| Compound | Symmetry | Theory | Bulk modulus K [GPa] |
|---|---|---|---|
| Y(SeH)2Br | P21/m | r2SCAN meta-GGA | 17 |
| PbNi6Mn2Te3O18 | P63/m | r2SCAN+U | 156 |
| Na2Pb(BO3)2 | R-3 | r2SCAN meta-GGA | 83 |
| Ba6Mg23 | Fm-3m | r2SCAN meta-GGA | 26 |
| Al12Si | Im-3 | r2SCAN meta-GGA | 80 |
| ZrRhZn | Cmcm | r2SCAN meta-GGA | 156 |
| green phase BaGd2CuO5 | - | r2SCAN meta-GGA | 127 |
| Zr5CuIn3 | P-62m | r2SCAN meta-GGA | 105 |
| Nb18Ga11Sb | C2 | r2SCAN meta-GGA | 177 |
| TiTa6W5 | Immm | r2SCAN+rVV10 | 243 |
| Dy3Co6Sn5 | Immm | r2SCAN+rVV10 | 107 |
| Ac5GaTe4 | I4/m | r2SCAN meta-GGA | 49 |
| antiperovskite Ca3PbO | Pm-3m | r2SCAN+rVV10 | 60 |
| Fe7Ti3O15 | P-1 | r2SCAN+U | 195 |
| monoclinic PbSeO4 | - | r2SCAN+rVV10 | 63 |
| ZrFe3Ge2 | P63/mmc | r2SCAN meta-GGA | 134 |